Simulation summary

* aqueous [Ta(C4H3O5)(OH)3]⁻, distorted octahedral, singlet, ligand bound by 1 alcohol O and 2 carboxyl O; ligand, in any protonation state: L-malate: ωB97M-V/SMD//B3LYP-D4 with no outer waters WBI(Ta–O_alcohol) 0.79, lowest tantalum–carboxyl oxygen Wiberg bond order 0.44, largest tantalum–carboxyl oxygen Wiberg bond order 0.45, lowest Ta–OH WBI 0.90, maximum Ta–OH Wiberg bond index 0.93